First-principles data

DFT (PBE) gives a (001) thin film of TiC (titanium(IV) carbide) (~13 Å thick, outermost Ti replaced by Zr) a work function φ of 3.6 eV.

DFT (PBEsol) predicts that a (010) film of TiSi2 (about 10 Å thick) has a work function φ of 4.7 eV.

DFT (PBEsol) gives the (101̄0) facet of trigonal ordered Sn₀.₅Si₁.₅Ge₃Pb (space group P31m) (thickness t = 18.7 Å) a work function φ of 4.0 eV.

DFT (PBEsol) gives the (001) facet of tetragonal Nb₅Te₄ (space group I4/m) (thickness t = 3.6 Å) a work function φ of 4.1 eV.

DFT (PBE) gives a (001) film of Ru2Al3 (about 7 Å thick, with Ge for the outermost Al) a work function φ of 4.4 eV.

DFT (PBE) predicts that the (0001) facet of corundum-type dititanium trioxide (space group R3̄c) (thickness t = 9.3 Å) has a work function φ of 3.2 eV. Measurements on Ti2O3 (R-3c) find a work function of 3.9 eV (single crystal, (10-12) face, UHV cleaved).

r2SCAN meta-GGA predicts that the (100) facet of tetragonal CuBiOTe (space group P4/nmm) (thickness t = 6.0 Å) has a work function φ of 3.7 eV.

DFT-LDA gives As replacing Se (As_{Se}) (site 3 of 3) in a sheet of Sn₃SSe₃Te₂ (As doping level: 16.7%) (remark: doubtful: the k-mesh, or the interpolation on it, may be too coarse) a work function φ of 5.6 eV.

r2SCAN meta-GGA predicts that the (100) facet of monoclinic TaAsP (space group C2/m) (thickness t = 15.9 Å) has a work function φ of 4.8 eV.

DFT-LDA predicts that the (010) facet of orthorhombic FeNiB₂ (space group Pmc2₁) (thickness t = 11.7 Å) (remark: doubtful) has a work function φ of 5.4 eV.

DFT (PBEsol) predicts that the (010) facet of orthorhombic TiNbGe₂ (space group Cmmm) (thickness t = 4.7 Å) has a work function φ of 3.8 eV.

r²SCAN+rVV10 predicts that the (001) facet of monoclinic PdNiGeSi (space group P2₁/m) (thickness t = 12.0 Å) has a work function φ of 4.7 eV.

RPBE gives Sn replacing Ti (Sn_{Ti}) in a sheet of ordered TiCl₁.₅Br₁.₅ (substituted fraction x = 1/8) (remark: doubtful) a work function φ of 5.0 eV.

DFT (PBE) gives a (110) film of LaAu (about 10 Å thick) a work function φ of 2.2 eV.

DFT (PBE) predicts that a (110) thin film of NiAl (nickel monoaluminide) (~8 Å thick, outermost Al replaced by Ge) has a work function φ of 4.7 eV.

DFT (PBEsol) gives a (110) thin film of WSi₂ (tungsten silicide) (approximately 11 Å thick) a work function φ of 4.4 eV.

DFT (PBE) predicts that Zn replacing Al (Zn_{Al}) in a sheet of AlBP₂ (substituted fraction x = 1/8) has a work function φ of 5.1 eV.

DFT (PBEsol) gives the (101) surface of L10 NiFe (space group P4/mmm) (8.1 Å film) a work function φ of 5.0 eV.

DFT (PBEsol) gives the (010) facet of orthorhombic Nb₂CN (space group Pmmn) (thickness t = 6.6 Å) a work function φ of 3.4 eV.

WC predicts that the (001) surface of TaW2Mo (space group C2/c) (6.8 Å film) has a work function φ of 4.5 eV.

RPBE predicts that the (112̄0) facet of rhombohedral Li₄Ag₂InBi (space group R3m) (thickness t = 7.0 Å) has a work function φ of 3.4 eV.

DFT (PBEsol) gives the (001) facet of tetragonal Sc₂AlN₃ (space group I4/mmm) (thickness t = 19.5 Å) a work function φ of 3.1 eV.

r2SCAN meta-GGA predicts that the (010) facet of orthorhombic YIrC₂ (space group Amm2) (thickness t = 11.6 Å) has a work function φ of 4.2 eV.

DFT (PBE) predicts that the (112̄0) facet of hexagonal HfMoN₂ (space group P6̄m2) (thickness t = 4.5 Å) has a work function φ of 3.7 eV.